Crystal, Space group, Functional, Remark, Result
potassium barium strontium antimonide (K2BaSrSb2), "P-4m2, No. 115", SCAN+rVV10, -, hole conductivity effective mass (directional harmonic mean) 1.177 m_e
Mg2Al2S2Se3, "P-3m1, No. 164", r2SCAN+D3(BJ), -, hole conductivity effective mass (directional harmonic mean) 0.586 m_e
AlGaSe2, Cm, SG4, -, hole conductivity effective mass (directional harmonic mean) 0.756 m_e
SrPb2O2F2, "C2/m, No. 12", r2SCAN meta-GGA, doubtful, hole conductivity effective mass (directional harmonic mean) 1.911 m_e
SnC2N2O2, "P-1, No. 2", DFT-LDA, -, hole conductivity effective mass (directional harmonic mean) 1.149 m_e
BaMgNa2V2O8, "P-3, No. 147", r2SCAN+D3(BJ)-ATM, doubtful, hole conductivity effective mass (directional harmonic mean) 6.060 m_e
CsMg2Cd2P3, R-3m, r2SCAN meta-GGA, -, hole conductivity effective mass (directional harmonic mean) 0.198 m_e
PbHgBr2I2, "C2/m, No. 12", r2SCAN+rVV10, doubtful, hole conductivity effective mass (directional harmonic mean) 0.692 m_e
NaLi2SeCl, "I4mm, No. 107", DFT-LDA, -, hole conductivity effective mass (directional harmonic mean) 0.984 m_e
sodium lithium calcium phosphide (Na2Li2CaP2), "R-3m, No. 166", HSE06 hybrid DFT, doubtful, hole conductivity effective mass (directional harmonic mean) 0.426 m_e
rubidium cadmium indium bromide (RbCdInBr6), "P312, No. 149", DFT (PBEsol), doubtful, hole conductivity effective mass (directional harmonic mean) 3.707 m_e
CsRbNa2Ti2O6, "Amm2, No. 38", r2SCAN meta-GGA, doubtful, hole conductivity effective mass (directional harmonic mean) 2.011 m_e
Y2Ag2Se3S, Cm, r2SCAN meta-GGA, -, hole conductivity effective mass (directional harmonic mean) 0.686 m_e; highest phonon frequency at q = 0 for the cell used in the calculation 276.2 cm-1; formation energy referenced to the C2/m phases of YAgS2 and YAgSe2 2.715 meV per atom
tin silicide (SnSi5), "P3m1, No. 156", TASK, -, hole conductivity effective mass (directional harmonic mean) 0.188 m_e
Y3BiO4Se2, Amm2, revTPSS, -, hole conductivity effective mass (directional harmonic mean) 0.647 m_e
ordered Ga0.2Al0.8As, "I-4, No. 82", revTPSS, -, hole conductivity effective mass (directional harmonic mean) 0.231 m_e